With transition-state theory on r²SCAN+rVV10, we obtain for triisobutylaluminium adsorbed on a full inhibitor layer of (dimethylamino)trimethylsilane (bound by SiMe3(NMe2) → SiC5H14N* + ½ H2; 2.0 per nm²) on pristine W(110) (1.48 nm² supercell, gas pressure 10 Pa) (remark: not checked against measurements; with estimated vibrations) a log10 of the equilibrium site occupancy (fraction of sites) by the intact molecule at 250 °C, neglecting reactions of -8.2. With transition-state theory on r²SCAN+rVV10, we obtain for tricarbonyl(trimethylenemethane)ruthenium adsorbed on a full inhibitor layer of benzenethiol (bound by PhSH → C6H5S* + ½ H2; 1.9 per nm²), less one molecule per cell, on pristine Ru(0001) (1.57 nm² supercell, gas pressure 10 Pa) (remark: not checked against measurements; with estimated vibrations) a log10 of the equilibrium site occupancy (fraction of sites) by the intact molecule at 250 °C, neglecting reactions of 0.0. With transition-state theory on rev-vdW-DF2//r²SCAN+rVV10, we obtain for tricarbonyl(trimethylenemethane)ruthenium adsorbed on a full inhibitor layer of 3-hexyne (bound by hexyne + H* → C6H11*; 3.1 per nm²), less one molecule per cell, on TiN(111) covered by a complete O layer continuing the N sublattice, with H on one third of the O atoms (1.62 nm² supercell, gas pressure 10 Pa) (remark: not checked against measurements; with estimated vibrations) a log10 of the equilibrium site occupancy (fraction of sites) by the intact molecule at 250 °C, neglecting reactions of -10.6. With transition-state theory on r²SCAN+rVV10, we obtain for ZrCl4 adsorbed on a full inhibitor layer of aniline (bound by aniline + OH* → C6H6N* + H2O; 4.2 per nm²), less one molecule per cell, on amorphous HfO2 with 6.7 OH per nm² (1.19 nm² cell, gas at 10 Pa) (remark: not checked against measurements; one patch of a glass that a learned potential made; with estimated vibrations) a log10 of the equilibrium site occupancy (fraction of sites) by the intact molecule at 250 °C, neglecting reactions of 0.0. Calculations on MoCl5 adsorbed on a full inhibitor layer of (dimethylamino)trimethylsilane (bound by SiMe3(NMe2) → SiC5H14N* + H*; 2.7 per nm²) on clean CoSi<sub>2</sub>(111) surface with Si-Co-Si trilayer termination (1.10 nm² supercell, gas pressure 10 Pa) with transition-state theory on rev-vdW-DF2//r²SCAN+rVV10 (remark: not checked against measurements; the adsorbed precursor is ionized, so this holds only at about one per cell; with estimated vibrations) yield a log10 of the equilibrium site occupancy (fraction of sites) by the intact molecule at 400 °C, neglecting reactions of -6.2. With transition-state theory on ωB97M-V//r²SCAN+rVV10, we obtain for H2 adsorbed on a full inhibitor layer of 1-octanethiol (bound by OctSH + OH* → C8H17S* + H2O; 4.5 per nm²) on amorphous Al<sub>2</sub>O<sub>3</sub> with 7.2×10¹⁴ OH/cm² (1.11 nm² supercell, gas pressure 10 Pa) (remark: r2SCAN+rVV10 missed its lab check on layers' densities and losses; one patch of a glass that a learned potential made; the slab has a lower form) a log10 of the equilibrium site occupancy (fraction of sites) by the intact molecule at 250 °C, neglecting reactions of -8.7. With transition-state theory on r²SCAN+rVV10, we obtain for Mo(CO)6 adsorbed on (101) surface of α-cristobalite SiO<sub>2</sub> with 4.9 single Si-OH groups per nm² (1.63 nm² supercell, gas pressure 10 Pa) (remark: not checked against measurements) a log10 of the equilibrium site occupancy (fraction of sites) by the intact molecule at 250 °C, neglecting reactions of -8.2. Calculations on MoOCl4 adsorbed on Si(100)-(2×1), with one OH and one H on each dimer, and every OH on the same side of the row (1.18 nm² cell, gas at 10 Pa) with transition-state theory on HSE06-D3(BJ)//r²SCAN+rVV10 (remark: not checked against measurements; an electron probably moves on adsorption; its electronic state is in doubt) yield a log10 of the equilibrium site occupancy (fraction of sites) by the intact molecule at 250 °C, neglecting reactions of -0.6. With transition-state theory on rev-vdW-DF2//r²SCAN+rVV10, we obtain for tricarbonyl(trimethylenemethane)ruthenium adsorbed on a full inhibitor layer of (dimethylamino)trimethylsilane (bound by SiMe3(NMe2) → SiC5H14N* + ½ H2; 1.9 per nm²) on pristine Ir(111) (1.59 nm² supercell, gas pressure 10 Pa) (remark: not checked against measurements; it binds more strongly between the inhibitors; rates may be too high at low temperature; with estimated vibrations) a log10 of the equilibrium site occupancy (fraction of sites) by the intact molecule at 250 °C, neglecting reactions of -9.4. With transition-state theory on rev-vdW-DF2//r²SCAN+rVV10, we obtain for (2,4-dimethylpentadienyl)(ethylcyclopentadienyl)ruthenium adsorbed on bare Co(0001) (0.84 nm² cell, gas at 10 Pa) (remark: this method missed its lab check on desorption; a lower, reacted state exists) a log10 of the equilibrium site occupancy (fraction of sites) by the intact molecule at 250 °C, neglecting reactions of -4.3. With transition-state theory on r²SCAN+rVV10, we obtain for tris(dimethylamino)silane adsorbed on a full inhibitor layer of aniline (bound by aniline → C6H6N* + ½ H2; 5.4 per nm²), less one molecule per cell, on bare Cu(111) (1.48 nm² cell, gas at 10 Pa) (remark: not checked against measurements; with estimated vibrations) a log10 of the equilibrium site occupancy (fraction of sites) by the intact molecule at 250 °C, neglecting reactions of -9.8. Calculations on pentakis(dimethylamido)tantalum adsorbed on a full inhibitor layer of bis(dimethylamino)dimethylsilane (bound by SiMe2(NMe2)2 → SiC4H12N* + C2H6N*; 1.3 per nm²) on clean distorted cubic-phase TaN(100) (1.54 nm² supercell, gas pressure 10 Pa) with transition-state theory on rev-vdW-DF2//r²SCAN+rVV10 (remark: not checked against measurements; its electronic state is in doubt; the ideal slab's distortion is peculiar to this cell; with estimated vibrations) yield a log10 of the equilibrium site occupancy (fraction of sites) by the intact molecule at 250 °C, neglecting reactions of -9.4. Calculations on tetrakis(dimethylamido)hafnium adsorbed on a full inhibitor layer of butanethiol (bound by BuSH + OH* → C4H9S* + H2O; 5.8 per nm²) on hydroxylated (0001) surface of hexagonal La<sub>2</sub>O<sub>3</sub> with 10.0 OH groups per nm² (1.20 nm² supercell, gas pressure 10 Pa) with transition-state theory on ωB97M-V//r²SCAN+rVV10 (remark: not checked against measurements; the slab has a lower form; the surface has many forms, and lower ones may exist; with estimated vibrations) yield a log10 of the equilibrium site occupancy (fraction of sites) by the intact molecule at 250 °C, neglecting reactions of -9.4. With transition-state theory on rev-vdW-DF2//r²SCAN+rVV10, we obtain for bis(cyclopentadienyl)dimethylhafnium adsorbed on w-CoO(0001) with a bridging OH density of 5.7 × 10¹⁴ cm⁻² (Co native oxide model) (1.40 nm² supercell, gas pressure 10 Pa) (remark: not checked against measurements; this method nearly closes the oxide's gap) a log10 of the equilibrium site occupancy (fraction of sites) by the intact molecule at 250 °C, neglecting reactions of -8.4. Calculations on Mo(CO)6 adsorbed on a full inhibitor layer of 3-hexyne (bound by hexyne → C6H9* + ½ H2; 3.3 per nm²) on pristine Mo(110) (1.54 nm² supercell, gas pressure 10 Pa) with transition-state theory on optB88-vdW//r²SCAN+rVV10 (remark: not checked against measurements; with estimated vibrations) yield a log10 of the equilibrium site occupancy (fraction of sites) by the intact molecule at 250 °C, neglecting reactions of -7.7. Calculations on MoCl5 adsorbed on a full inhibitor layer of (dimethylamino)trimethylsilane (bound by SiMe3(NMe2) + H* → SiC3H9* + C2H7N; 3.3 per nm²), less one molecule per cell, on OH/H-terminated Si<sub>0.5</sub>Ge<sub>0.5</sub>(100) (Si-OH and Ge-H on every dimer, alternating from side to side along the row) (1.22 nm² supercell, gas pressure 10 Pa) with transition-state theory on optB88-vdW//r²SCAN+rVV10 (remark: not checked against measurements; an electron may have moved between the precursor and the surface; one random arrangement of the alloy; with estimated vibrations) yield a log10 of the equilibrium site occupancy (fraction of sites) by the intact molecule at 400 °C, neglecting reactions of -3.6. With transition-state theory on optB88-vdW//r²SCAN+rVV10, we obtain for H2O adsorbed on a full inhibitor layer of butylphosphonic acid (bound by BuPO3H2 → PC4H10O3* + H*; 3.8 per nm²) on clean (001) surface of C54-TiSi<sub>2</sub> (1.57 nm² supercell, gas pressure 10 Pa) (remark: r2SCAN+rVV10 missed its lab check on layers' densities and losses; includes a rearrangement of the surface; the slab has a lower form) a log10 of the equilibrium site occupancy (fraction of sites) by the intact molecule at 250 °C, neglecting reactions of -5.7. Calculations on H2 adsorbed on a-TiO<sub>2</sub>/O-MoO<sub>2</sub>(acac)* with 4.1 OH nm⁻², formed via O-H* + MoO<sub>2</sub>(acac)2 → O-MoO<sub>2</sub>(acac)* + Hacac (1.46 nm² supercell, gas pressure 10 Pa) with transition-state theory on rev-vdW-DF2//r²SCAN+rVV10 (remark: not checked against measurements; one patch of a glass that a learned potential made; the precursor's own reaction is doubtful) yield a log10 of the equilibrium site occupancy (fraction of sites) by the intact molecule at 250 °C, neglecting reactions of -8.4. Calculations on H2 adsorbed on amorphous MoO3 with 4.1 OH per nm² (a model of molybdenum's native oxide), carrying the product of O-H* + MoO2Br2 → O-MoO2Br* + HBr (1.46 nm² cell, gas at 10 Pa) with transition-state theory on r²SCAN+rVV10 (remark: not checked against measurements; one patch of a glass that a learned potential made; the precursor's own reaction is doubtful) yield a log10 of the equilibrium site occupancy (fraction of sites) by the intact molecule at 250 °C, neglecting reactions of -7.1. Calculations on H2 adsorbed on a full inhibitor layer of acetic acid (bound by AcOH + OH* → C2H3O2* + H2O; 3.4 per nm²) on amorphous WO<sub>3</sub> with 4.1 OH/nm² (model of the native oxide on W) (1.46 nm² supercell, gas pressure 10 Pa) with transition-state theory on ωB97M-V//r²SCAN+rVV10 (remark: r2SCAN+rVV10 missed its lab check on layers' densities and losses; one patch of a glass that a learned potential made; the reference surface relaxed to a lower form) yield a log10 of the equilibrium site occupancy (fraction of sites) by the intact molecule at 250 °C, neglecting reactions of -7.1. With transition-state theory on rev-vdW-DF2//r²SCAN+rVV10, we obtain for H2O adsorbed on a full inhibitor layer of 2,2,6,6-tetramethyl-3,5-heptanedione (enol) (bound by Hthd + NH2* → C11H19O2* + NH3; 1.7 per nm²) on amorphous Si<sub>3</sub>N<sub>4</sub> film surface with NH<sub>2</sub> and NH site densities of 4.3 and 4.3 nm⁻², respectively (1.16 nm² supercell, gas pressure 10 Pa) (remark: r2SCAN+rVV10 missed its lab check on layers' densities and losses; one patch of a glass that a learned potential made; the slab has a lower form) a log10 of the equilibrium site occupancy (fraction of sites) by the intact molecule at 250 °C, neglecting reactions of -9.3. With transition-state theory on r²SCAN+rVV10, we obtain for tricarbonyl(trimethylenemethane)ruthenium adsorbed on a full inhibitor layer of butanal (bound by butanal → C4H7O* + ½ H2; 5.4 per nm²) on pristine Pt(111) (1.67 nm² supercell, gas pressure 10 Pa) (remark: not checked against measurements; the reference layer relaxed to a lower form; with estimated vibrations) a log10 of the equilibrium site occupancy (fraction of sites) by the intact molecule at 250 °C, neglecting reactions of -10.7.